formula, symmetry, system, functional, remark, largest shift of a host atom [Å]
YFeIn5, P4/mmm, "B_i^{0} defect, supercell size: 28 atoms", r²SCAN, -, 0.352
SrCu2GeS4, P3_221, "Sr_i^{0} defect, supercell size: 24 atoms", r²SCAN, -, 2.111
ordered BeHgS0.5Te1.5, Pmm2, "S_Te^{0} defect (next to 2 Be), supercell size: 32 atoms", r²SCAN, -, 0.266
MgPd14In, P4/mmm, "O_i^{0} defect, supercell size: 32 atoms", r²SCAN, -, 0.184
Sc6Au5Ga, C2/m, "neutral N interstitial, 36-atom cell", r²SCAN, -, 0.676
La2Ir, P-3m1, "neutral H interstitial, 27-atom cell", r²SCAN, -, 0.138
ordered Sn0.0625Si0.9375, P3m1, "Si_i^{0} defect, supercell size: 64 atoms", r²SCAN, doubtful: a label or description may not fit the structure that was computed, 2.583
La5SnGe2, Fmmm, "O_i^{0} defect, supercell size: 32 atoms", r²SCAN, -, 0.264